Calculated properties

* monoclinic NiPtTe10 in C2/m: DFT (r2SCAN) Pt–neighbour distance averaged over the 6 closest atoms 2.720 Å, Ni–neighbour distance averaged over the 6 closest atoms 2.632 Å
* Pd2PtNiS8 in C2/m: HSE06+D3 Pt–neighbour distance averaged over the 6 closest atoms 2.359 Å, Pd–neighbour distance averaged over the 6 closest atoms 2.360 Å
* monoclinic SnPt2O6 in C2/m: r2SCAN+D3(BJ) Pt–neighbour distance averaged over the 6 closest atoms 2.035 Å
* monoclinic TcPtO4 in P2_1/c: DFT (r2SCAN) Pt–neighbour distance averaged over the 6 closest atoms 2.032 Å